Simulation summary

BaPaW2N6 (P4/mmm) by r²SCAN+rVV10 -> volumetric mass density 8.99 g/cm³, formation energy ΔEcp relative to the most competing phases -51 meV atom⁻¹, cohesive energy 6.63 eV atom⁻¹, total density of states (TDOS) at EF 0.28 per eV per atom
Ge9O24Sn7 (R3) by r2SCAN -> volumetric mass density 5.07 g/cm³, formation energy ΔEcp relative to the most competing phases 37 meV atom⁻¹, cohesive energy 4.77 eV atom⁻¹
Cs3CuMoSeS4 (P21/m) by r²SCAN+rVV10 -> volumetric mass density 3.70 g/cm³, cohesive energy 3.79 eV atom⁻¹
MgMo2O9Zn2 (P2_1/m) by r2SCAN -> volumetric mass density 3.98 g/cm³, formation energy ΔEcp relative to the most competing phases 17 meV atom⁻¹, cohesive energy 5.10 eV atom⁻¹